Task: estimate the r2SCAN+rVV10 result for a Pd4Au3Bi(116) slab [I4/mmm, no. 139].
Answer: surface energy γ 1.37 J/m^2

Task: estimate the r2SCAN+U+rVV10 result for ilmenite TiSnO3.
Answer: formation energy per atom -2.55 eV per atom